Computed values

1. HfRu2As2 [I4/mmm]: RPA@r2SCAN formation enthalpy -0.33 eV/atom